iron nickel boride FeNi₂B [Pnma] by DFT-r2SCAN -> μ_0M_s 1.01 T, spin polarization of the density of states at the Fermi level -39 %
Ti₁₃Bi₃ intermetallic [Amm2] by DFT-r2SCAN -> μ_0M_s 0.17 T, spin polarization of the density of states at the Fermi level 34 %
Rb3GdF6 [C2] by DFT-r2SCAN -> μ_0M_s 0.38 T
yttrium iron telluride Y₆FeTe₂ [P6̄2m] by r²SCAN+rVV10 -> μ_0M_s 0.078 T, spin polarization of the density of states at the Fermi level 10 %
Sr₃CaMn₂Ti₂O₁₂ [Cmm2] by r²SCAN+U -> μ_0M_s 0.15 T
V₃MnRh₄ intermetallic [Pmc2₁] by DFT-r2SCAN -> μ_0M_s 0.098 T, spin polarization of the density of states at the Fermi level 1 %
Hf2ZrCo4Si4 [Immm] by DFT-r2SCAN -> μ_0M_s 0.15 T, spin polarization of the density of states at the Fermi level -2 %
strontium platinum osmium oxide SrPtOsO₆ [P312] by DFT-r2SCAN -> μ_0M_s 0.18 T
Ti2RhPtAl2 [P-6m2] by DFT-r2SCAN -> μ_0M_s 0.040 T, spin polarization of the density of states at the Fermi level 22 %
lithium chromium uranium sulfide Li₃Cr₂US₆ [C2/m] by DFT-r2SCAN -> μ_0M_s 0.49 T, spin polarization of the density of states at the Fermi level 100 %
cesium cobalt scandium chloride CsCoScCl₆ [C2] by r²SCAN+U+rVV10 -> μ_0M_s 0.13 T
TaMn2B4 [Immm] by DFT-r2SCAN -> μ_0M_s 0.88 T, spin polarization of the density of states at the Fermi level -20 %